Calculated properties

Within r2SCAN+SOC, Au6Bi3SbSn2 [Amm2, orthorhombic] is found to have a density of states N(E) averaged over approximately E_F ± 0.4 eV of 0.413 states/eV per atom.
Within r²SCAN, a Pd4Te(101) slab [P-421c, tetragonal] (7.9 Å slab) is found to have a density of states N(E) averaged over approximately E_F ± 0.2 eV of 0.722 states/eV per atom.
Within PBEsol, an A15 Cr(111) slab (6.8 Å slab) is found to have a surface energy per unit area of 4.0 J m-2. In the lab, Cr (bcc, Im-3m) shows a mean surface energy of 2.2 J/m².
Within PBEsol, ordered Zr0.5Ti0.5CoNi6 [I4/mmm, tetragonal] is found to have a mass density of 8.910 g/cm³, an average nearest-neighbour interatomic distance of 2.444 Å, a lattice constant a of 7.105 Å, a c-axis length of 7.098 Å, a mean separation ⟨d⟩ between titanium and its 12 closest neighbors of 2.516 Å and a mean separation ⟨d⟩ between zirconium and its 12 closest neighbors of 2.572 Å.
A lithium-on-copper substitution in Cu2NiTe4Zn [I-42m, tetragonal] (1 of 8 replaced) was studied in PET-OMat-S (machine-learned potential), where its energy of substitution equals -0.8 eV.
An antimony-on-germanium substitution (site 4 of 7) in ordered Sn0.125Ge0.875Se0.125Te0.875 [P1, triclinic] (1 of 14 replaced) was studied in PBEsol, where its calculated HOMO-LUMO energy gap ΔE_HL equals 0.000 eV.
Within r2SCAN+rVV10, ordered Zr0.5Ti0.5Se2 [P2/m, monoclinic] (remark: doubtful: the average over energy may be far from the value at the Fermi level itself, and can even change the other way) is found to have a density of states N(E) averaged over approximately E_F ± 0.4 eV of 0.179 states/eV per atom.
Within SCAN+rVV10, a neutral In vacancy (site 4 of 6) in In6GaAlN8 [Pm] (32-atom cell, from the pure elements) (remark: doubtful: it includes the strain energy of another functional's geometry) is found to have an energy of formation of 6.1 eV.
PdTaZn2 [P4/mmm, tetragonal] was studied in SevenNet-0 (machine-learned potential) (remark: doubtful: it relaxed to a cell whose proportions differ from the given one's by over 8%), where its atomic volume equals 15 A^3/atom.
Within HISS, a neutral Cu vacancy in KH3Cu2S2O10 [C2/m] (36-atom cell) is found to have a calculated largest eigenvalue gap in the neighborhood of the Fermi level of 2.982 eV, a calculated HOMO-LUMO energy gap ΔE_HL of 1.820 eV, a total magnetic moment per cell of 1 μ_B and a maximum local spin moment of 0.818 μ_B.
Within r2SCAN+rVV10, an oxygen-on-phosphorus substitution in Al2BiP [I-42d, tetragonal] (1 of 8 replaced) is found to have an energy of substitution of -1.0 eV.
K3NiO2 [P42/mnm, tetragonal] was studied in PBEsol, where its calculated band gap E_g equals 0.0 eV.